Computed values

formula	symmetry	system	theory	remark	result
Cd3BeTe4	P-43m	interstitial C	the study of a defect in DD-RSH-CAM (with r2SCAN+rVV10's lattice and size correction)	-	EC − ED (DD-RSH-CAM) 0.85 eV; defect acceptor ionization energy EA − EV from DD-RSH-CAM 1.55 eV; min(ET − EV, EC − ET) for the deepest defect level in DD-RSH-CAM 0.85 eV
Hf₃AlO(010) surface	Cmcm	-	r2SCAN	on (010), next to Hf	r2SCAN activation energy for dissociation of adsorbed NH₃ 0.69 eV; energy of dissociatively adsorbed NH₃ with adjacent fragments, using the r²SCAN functional -2.94 eV; r2SCAN transition-state energy for NH₃ dissociation -0.544 eV